First-principles data

Task: estimate the r2SCAN+SOC result for Al2 C2 Ti3 V1 in P3m1 (remark: doubtful: the average over energy may be far from the value at the Fermi level itself, and can even change the other way).
Answer: density of states within about 0.2 eV of the Fermi level 0.408 states/eV per atom

Q: What does AM05 give for Al1 V2 in I4/mmm?
A: The density of states within about 0.2 eV of the Fermi level is 0.932 states/eV per atom and the mean Fermi velocity is 2.753 10⁵ m/s.

Task: estimate the r²SCAN result for C1 Hf4 N3 in Pmmm.
Answer: density of states within about 0.2 eV of the Fermi level 0.280 states/eV per atom

Task: estimate the PBEsol result for Mn1 Nb3 Ta2 in R3̄m.
Answer: density of states within about 0.2 eV of the Fermi level 0.550 states/eV per atom, shear modulus (Hill average) 70.51 GPa, Young's modulus (Hill average) 189.8 GPa, elastic constant C11 292.9 GPa, elastic constant C12 141.1 GPa and elastic constant C13 172.3 GPa

Task: estimate the optPBE-vdW result for V2C in P-31m.
Answer: density of states within about 0.2 eV of the Fermi level 0.562 states/eV per atom

Q: What does WC give for B33 NiTi in Cmcm ((001) in-plane biaxial strain of -1%)?
A: The density of states within about 0.2 eV of the Fermi level is 0.696 states/eV per atom and the mean Fermi velocity is 2.099 10⁵ m/s.

Q: What does r²SCAN give for Au1 In1 Se2 in R3m?
A: The density of states within about 0.2 eV of the Fermi level is 0.189 states/eV per atom and the mean Fermi velocity is 3.337 10⁵ m/s.

Q: What does LAK give for As1 Mo1 O6 Sr1 in P312?
A: The density of states within about 0.2 eV of the Fermi level is 0.295 states/eV per atom.

Task: estimate the WC result for W1 Zr3 in Immm.
Answer: density of states within about 0.2 eV of the Fermi level 1.094 states/eV per atom and mean Fermi velocity 3.621 10⁵ m/s

Q: What does r²SCAN give for Na1 P1 Te2 Zr2 in R3̄m?
A: The density of states within about 0.2 eV of the Fermi level is 0.273 states/eV per atom.

Q: What does WC give for Ag2 As2 Ge1 Sn1 in P1 (constrained to the Au₂SnGeAs₂ lattice)?
A: The density of states within about 0.2 eV of the Fermi level is 0.177 states/eV per atom.

Q: What does r2SCAN+rVV10 give for Na2 Ni1 O4 Zn1 in P2/m (-2.4% uniaxial strain parallel to [100])?
A: The density of states within about 0.2 eV of the Fermi level is 0.294 states/eV per atom, the energy relative to the unstrained cell is 3.964 meV/atom and the uniaxial stress, positive in tension is -5.258 GPa.